First-principles data

Task: estimate the DFT-r2SCAN result for MgCoSi2 [Cmcm, #63].
Answer: shear modulus 71 GPa and Young's modulus 178 GPa

Task: estimate the DFT (LDA) result for LiPt7 [Fm-3m].
Answer: shear modulus 97 GPa and Young's modulus 259 GPa

Q: What does DFT-r2SCAN give for body-centered cubic elemental sodium?
A: The shear modulus is 3 GPa and the Young's modulus is 8 GPa.
In the lab, Na (Im-3m) shows a shear modulus of 2.53 GPa and a Young's modulus of 6.79 GPa (bcc).

Q: What does DFT-r2SCAN give for SrGeSe2 [P21/c, #14]?
A: The shear modulus is 10 GPa and the Young's modulus is 25 GPa.

Q: What does r2SCAN+rVV10 give for ordered ZnSe0.2S0.8 [I-4m2, #119]?
A: The shear modulus is 34 GPa and the Young's modulus is 89 GPa.

Task: estimate the DFT-r2SCAN result for CrTi4S8 [C2/m].
Answer: shear modulus 48 GPa and Young's modulus 115 GPa

Q: What does DFT-r2SCAN give for V4W5Mo2 [C2/m, #12]?
A: The shear modulus is 99 GPa and the Young's modulus is 265 GPa.

Q: What does DFT-r2SCAN give for MgCoAl2 [Cmcm, #63]?
A: The shear modulus is 37 GPa and the Young's modulus is 96 GPa.

Task: estimate the DFT-r2SCAN result for Ca16RuSi7O32 [Cm, #8].
Answer: shear modulus 50 GPa and Young's modulus 128 GPa

Q: What does DFT-r2SCAN give for Hf3Co2Si3 [Cmcm, #63]?
A: The shear modulus is 112 GPa and the Young's modulus is 279 GPa.

Task: estimate the DFT-r2SCAN result for Mo4Ni2N [Fd-3m, #227].
Answer: shear modulus 122 GPa and Young's modulus 323 GPa

Q: What does r2SCAN+rVV10 give for Pr2ZnBi4 [P-4m2, #115]?
A: The shear modulus is 31 GPa and the Young's modulus is 80 GPa.

Task: estimate the DFT-r2SCAN result for Ta2MoN2 [P4/nmm].
Answer: shear modulus 152 GPa and Young's modulus 396 GPa

Task: estimate the DFT-PBEsol result for La3TeS2 [P-3m1, #164].
Answer: shear modulus 36 GPa and Young's modulus 94 GPa

Task: estimate the r2SCAN+U result for LiLa3MnO7 [P21/m, #11].
Answer: shear modulus 78 GPa and Young's modulus 195 GPa

Q: What does r2SCAN+rVV10 give for Cd2SiS4 [I-4, #82]?
A: The shear modulus is 21 GPa and the Young's modulus is 53 GPa.